Formula  Symmetry  Theory  Result
CdMnTe2  R3m  r2SCAN+rVV10  shear modulus μ 13 GPa; Young modulus 35 GPa
Zr5TiN6  #193  DFT-r2SCAN  compression modulus 262 GPa